SrAl2O4 in P63 / r2SCAN / phonon frequency ω of the mode with the highest Raman intensity 471 cm^-1 / integrated intensity of the strongest Raman line as a percentage of the total 38 / absolute Raman scattering efficiency of the strongest line 25 ×10⁻⁹ per cm per sr / Raman efficiency summed over all modes 67 ×10⁻⁹ per cm per sr / ⟨ε$_∞$⟩ 2.75
ZnCdMg$_6$O$_8$ in #123 / r2SCAN / average self-force constant of Mg 152 N/m / average self-force constant of Cd 271 N/m / average self-force constant of Zn 169 N/m / average self-force constant of O 172 N/m
LiNbO3-type ReLiO$_3$ / r2SCAN / formation energy from the elements -1.87 eV per atom
Ba3SrSi8O8N8 in P1 / r2SCAN (remark: signs depend on the cell's orientation) / bare electronic contribution to r$_{53}$ -0.27 pm/V / bare electronic contribution to r$_{31}$ -0.29 pm/V / bare electronic contribution to r$_{61}$ -0.03 pm/V / bare electronic contribution to r$_{21}$ -0.26 pm/V / bare electronic contribution to r$_{51}$ -0.01 pm/V / bare electronic contribution to r$_{62}$ -0.25 pm/V
Sr2ZnAs2 in Ibam, at 300 K / r²SCAN+rVV10 / κ$_{ph}$ 2.2 W/(m·K) / lattice contribution to thermal conductivity in the isotopically pure limit 2.2 W/(m·K) / lattice thermal conductivity including grain-boundary scattering (100 nm grains) 1.6 W/(m·K) / thermal diffusivity due to phonons 1.5 mm²/s / C$_V$ per unit volume 1.51 MJ/(m³ K) / heat-capacity-weighted anharmonic linewidth-to-frequency ratio in percent 1.9
AlGaN$_2$ in #26, conduction electrons / HSE06+SOC / maximum power factor divided by relaxation time at 300 K 2.1 ×10¹⁰ W/(m K² s) / maximum power factor divided by relaxation time at 600 K 5.8 ×10¹⁰ W/(m K² s) / maximum power factor divided by relaxation time at 900 K 10 ×10¹⁰ W/(m K² s)
BaNb4O6 in P4/mmm, at 300 K / r2SCAN / median v$_g$ (heat carriers, lowest-κ direction) 2.2 km/s / median heat-carrier lifetime in the least thermally conductive direction 19 ps
VSbSe$_3$ in #62, at 600 K / r²SCAN+rVV10 / median mean free path of heat-carrying phonons 12 nm / median v$_g$ of heat-carrying phonons 1.8 km/s / κ-weighted median phonon relaxation time 8.1 ps
Ga$_6$Ba$_5$O$_{14}$ in #36 / r2SCAN / maximum Pockels coefficient r$_{max}$ 0.54 pm/V / largest EO figure of merit n³r 3.37 pm/V / max. EO figure of merit n³r/ε$_r$ (ε$_r$ parallel to the field) 0.36 pm/V
AlRhTiMg in #216 / r2SCAN / mean polar LO phonon energy 30 meV
NiPS3 in R-3, at 300 K / r²SCAN+rVV10 / lattice thermal conductivity along the a axis 12 W/(m·K) / κ$_L$,b 12 W/(m·K) / lattice thermal conductivity κ$_l$ in the c direction 1.8 W/(m·K)
Rh$_3$ScC in #221, hole carriers / r²SCAN+SOC (remark: The undoped crystal's own electrons and holes change the coefficient by 10 μV/K or more up to 10²⁰ per cm³ at 300 K, up to 10²¹ at 600 K and up to 10²¹ at 900 K, and the second set's often at heavier doping and lower temperature too. Those values hang on the overlap, and on giving electrons and holes the same relaxation time. r2SCAN can close a real gap. HSE06 gives these bands no gap) / thermopower S with 1e+18 carriers/cm³ at 300 K 2 μV K⁻¹ / thermopower S with 1e+19 carriers/cm³ at 300 K 4 μV K⁻¹ / thermopower S with 1e+20 carriers/cm³ at 300 K 32 μV K⁻¹ / thermopower S with 1e+21 carriers/cm³ at 300 K 91 μV K⁻¹
Sc$_2$SrSi$_3$O$_{10}$ in #11 / r2SCAN / strontium phonon band centre 127 cm^-1 / scandium phonon band centre 286 cm^-1 / silicon phonon band centre 590 cm^-1 / oxygen phonon band centre 499 cm^-1
Nd3NiGaS7 in P63, at 300 K / r2SCAN / lattice thermal conductivity along the a axis within a single 100 nm grain 0.98 W/(m·K) / intragranular κ$_{lat}$ along the b axis (grain size 100 nm) 0.98 W/(m·K) / lattice thermal conductivity along the c axis within a single 100 nm grain 1.7 W/(m·K)
BiCa$_2$Ba$_2$PO in #107, at 600 K / r²SCAN+rVV10 / third- to second-order force ratio F$_3$/F$_2$ in percent at classical thermal displacements 23 / percent of heat-carrying phonon scattering due to four-phonon processes 18 / tunnelling contribution as a percentage of thermal conductivity 13
TaBa$_2$O$_5$ in #62 / r²SCAN and HSE06 / ε(0) 20.9